Simulation summary

[r2SCAN on r2SCAN+rVV10 geometries] bare Co(0001), surface Co atom (bonded to H and 9 Co, and to B of the adsorbate; 0.1 Å above the adsorbate-free surface's top heavy atom; one of 2 alike) beside the adsorbed product of the step B2H6 → H* + B2H5* (B2H6 dissociates at its B-H bond), coverage 1.19 per nm² (remark: the product may have lower forms): Bader charge on Co in the ground state = 0.09 e, Q_Bader of Co (final state, incl. core-hole charge) = -0.03 e, on-site spin magnetic moment μs of Co (ground state, no core hole) = 1.66 μB, on-site spin magnetic moment μs of Co (XPS final state, with core hole) = 0.35 μB